Computed values

formula & space group & functional & density [g/cm³] & energy above competing phases [meV/atom] & cohesive energy [eV/atom] \\
\hline
Sr11Ta3O18 & #147 & r2SCAN & 6.01 & 37 & 6.08 \\